Simulation summary

[r²SCAN] RuCo (Cmmm) (remark: doubtful: it relaxed to a cell whose proportions differ from the given one's by over 8%): average volume per atom = 13.1 Å3/atom
[MACE-MPA-0 (machine-learned potential)] Fe3CoMn3 (Cm), -0.5% biaxial strain in the (100) plane: average volume per atom = 10.7 Å3/atom